Simulation summary

Formula & Symmetry & Theory & Theoretical E_g^dir (with SOC) [eV] \\
\hline
Ga2SbOCl7 & #11 & r2SCAN+rVV10 & 4.25 \\
LiSc2PaSe6 & #146 & r2SCAN+rVV10 & 1.65 \\
Pb2ThF8 & #12 & r2SCAN+rVV10 & 5.27 \\
Sr4BiTe2Br & #139 & r2SCAN+rVV10 & 0.85 \\
NaTl2PbBr5 & Cmc21 & r2SCAN+rVV10 & 2.45 \\
Tl2InCl3 & #63 & r2SCAN+rVV10 & 2.32 \\
K3BiZn2O6 & C2/m & DFT-r2SCAN & 1.98 \\
Rb2NaBiBr6 & P21/c & r2SCAN+rVV10 & 2.78 \\